DFT results

PBE0@PBE gives a (110)-oriented zincblende SnC surface (3.6 Å film with H-terminated surfaces) an IP of 5.9 eV.
PET-OMAD-S (machine-learned potential) gives a neutral Se vacancy in rhombohedral AgSnSe2 (silver tin selenide) in R-3m (28-atom supercell, elemental reference states) a formation energy of 1.5 eV.
PW91 gives the (11-20) surface of NbMoN2 in P-6m2 (5.9 Å film) an E_vac − EF of 3.8 eV.
MACE-MPA-0 (machine-learned potential) gives a 2D sheet of Al3BN4 a formation energy of -0.9 eV per atom.
DFT (LDA) gives TaMoSe4 in Cm a formation energy of -0.7 eV per atom.
DFT-PBE predicts that a (110)-oriented full-Heusler MnNi2Sn surface (slab thickness = 8.4 Å) has a magnetic moment per atom of 1.1 μ_B/atom.
DFT-PBEsol gives a (110)-oriented tetragonal Zr2CN surface in P4/mmm (slab thickness = 4.6 Å) an E_vac − EF of 2.5 eV.
DFT-PBE predicts that a (010)-oriented monoclinic Cu2SnS3 surface (slab thickness = 16.9 Å) (remark: doubtful: the gap is so narrow that the bands may be crossed or inverted) has a calculated Eg of 0.0 eV.
DFT-PBEsol predicts that the (110) facet of tetragonal MoAs (molybdenum arsenide) in I41md (slab thickness = 4.7 Å) has an average nearest-neighbor distance of 2.503 Å, a separation of the film's two opposite outermost atomic planes of 3.900 Å and a min. internuclear distance of 2.486 Å.
DFT-r2SCAN predicts that monoclinic InGaAlAs3 (indium gallium aluminum arsenide) in Pm has a mass density of 4.915 g/cc, an average nearest-neighbor distance of 2.477 Å, a cell length a of 7.127 Å, a b-axis length of 4.112 Å, a c lattice constant of 10.06 Å and an angle between the a and c axes of the conventional cell of 90.01 °.
DFT-r2SCAN predicts that the (100) surface of La2Ni2Ga3Al in Cmmm (6.4 Å film) has a calculated Eg of 0.0 eV.
HSE06@PBE gives a (11-20)-oriented rhombohedral ordered Al0.5In0.5N surface in R3m (slab thickness = 4.9 Å) a calculated lowest direct bandgap of 1.696 eV. When Al0.5In0.5N (alloy, wurtzite, P63mc) is measured, the optical gap is 2.56 eV (film, sputtered on sapphire, degenerate n-type 10^20-10^21 cm-3, Burstein-Moss shifted).